Compound  Space group  Case  Theory  Remark  Result
α-quartz SiO₂  P3₂21  Zr(Si)-V(Si) complex, charge -1, spin 1/2, about C1 symmetry, nucleus: O with 1 O at 1.32 Å and 1 Zr at 2.42 Å, part of the defect and with the most spin  HSE06  -  net p-electron spin within the atom's projector augmented-wave sphere 0.552 electrons
InGaZnO₄ (amorphous)  -  Zn atom (bonded to 3 O; to 4 O without the defect; 2.56 Å from the defect) at an O vacancy (charge 0; the missing O was bonded to 2 In and 1 Zn; nearest metals In at 1.7 Å, In at 2.0 Å, Zn at 2.6 Å, Ga at 3.4 Å and Ga at 3.7 Å)  r2SCAN  not checked against measurements; a learned potential made the glass; with the core hole its sign may differ  ΔEB(Zn 1s, initial state) with respect to the pristine-film Zn average 0.61 eV; initial-state Zn 1s core-level binding energy shift relative to the same atom in the defect-free structure 1.02 eV
F⁺ fragment ion production via e⁻ + PFCl₂ → PCl₂ + F⁺ + 2e⁻ in the gas phase  -  -  r2SCAN-D4//ωB97X-D3(BJ)  not checked against measurements  thermochemical threshold at 0 K 22.43 eV
the gas-phase dissociative ionization e⁻ + InH(NEt2) → InH + NEt2⁺ (rearranged) + 2 e⁻  -  -  CCSD(T)//ωB97X-D3(BJ)  not checked against measurements  thermochemical threshold at 0 K 6.22 eV
clean Mo(110) surface  -  inhibitor layer of ethanethiol (bound by EtSH → C2H5S* + ½ H2), 1.54 nm² surface unit cell  RPBE//r2SCAN+rVV10  r2SCAN+rVV10 missed its lab check on layers' densities and losses  stepwise reaction energy per added molecule for a coverage increase from 5.2 to 5.9 molecules/nm² -0.59 eV; stepwise reaction energy per added molecule for a coverage increase from 5.9 to 6.5 molecules/nm² 1.13 eV
ZnTe  F-43m  W on Zn's site, with the pure elements as reservoirs  rev-vdW-DF2 with HSE06 band edges  not checked against measurements  defect formation energy E^f for a mid-gap Fermi level 4.75 eV; energetically most favorable charge state, Fermi level halfway between VBM and CBM 0.00 e
β-Si₃N₄(0001) functionalized with NH₂ at 6.0/nm² and NH at 6.0/nm²  -  band of the rock of CH3 bonded to O (2 modes per cell) at the reacting site after the step N-H* + Hf(MeCp)2Me(OMe) → N-Hf(MeCp)2(OMe)* + CH4, 1.5 nm² supercell  r2SCAN+rVV10  not checked against measurements; the product may have lower forms  per-cell infrared absorption intensity for light polarized normal to the surface 0.0 km/mol
clean Ru(0001) surface  -  reaction [C2H5O]* + HfCl4 → Cl* + [C2H5O]HfCl3* at a full inhibitor layer of ethanol (bound by EtOH → C2H5O* + ½ H2; 5.7 per nm²), less one molecule per cell,, 1.57 nm² surface unit cell  optB88-vdW//r2SCAN+rVV10  not checked against measurements  reaction energy before product desorption, relative to the separated reactants -2.69 eV
clean (100)-oriented TiN surface  -  reaction Ru(EtCp)(dmpd) → Ru(EtCp)* + dmpd* (Ru(EtCp)(dmpd) = (2,4-dimethylpentadienyl)(ethylcyclopentadienyl)ruthenium) at a full inhibitor layer of bis(dimethylamino)dimethylsilane (bound by SiMe2(NMe2)2 → SiC4H12N* + C2H6N*; 1.1 per nm²), less one molecule per cell,, 1.78 nm² surface unit cell, gas-phase pressure of 10 Pa  transition-state theory on r2SCAN+rVV10  not checked against measurements; from a constrained structure, not a true saddle; its electronic state is in doubt; with estimated vibrations  Arrhenius parameter Ea for the rate constant from the adsorbed state at 250 °C 2.40 eV; log10 A (s⁻¹), reaction from the adsorbed state, 250 °C 13.6; log10 of the forward rate constant from the adsorbed state (s⁻¹) at 250 °C -9.6
gaseous HfFCl3  -  name: trichlorofluorohafnium  ωB97M-V//ωB97X-D3(BJ)  not checked against measurements  vertical ionisation energy (VIE) 12.07 eV; adiabatic ionisation energy 11.50 eV; vertical electron affinity 0.28 eV; adiabatic electron affinity Eea 1.01 eV; first VDE of the corresponding monoanion 2.35 eV
oxidative addition Rh(CH₂CHCH₂)(CO)₂(g) + H₂(g) → RhH₂(CH₂CHCH₂)(CO)₂(g)  -  -  ωB97M-V//ωB97X-D3(BJ)  this method missed its lab check on activation energies  298 K enthalpy of the transition structure for elementary step 2 of 2 on the singlet PES relative to infinitely separated reactants 42.2 kJ/mol
free pair of neutral barium and mercury atoms  -  lowest-energy state found, with respect to the isolated atoms  scalar-relativistic MP2  not checked against measurements  interaction energy ΔE_int at 0.45 Å 6542.5 eV; interaction energy ΔE_int at 0.5 Å 4751.6 eV; interaction energy ΔE_int at 0.6 Å 2651.2 eV; interaction energy ΔE_int at 0.7 Å 1536.7 eV; interaction energy ΔE_int at 0.9 Å 588.7 eV; interaction energy ΔE_int at 1 Å 371.9 eV